Computed values

The Na(i) defect in rhombohedral bismuth selenide in R-3m was studied in DD-RSH-CAM, where its distance between Na and its nearest neighbor Se in the +1 charge state equals 2.84 Å.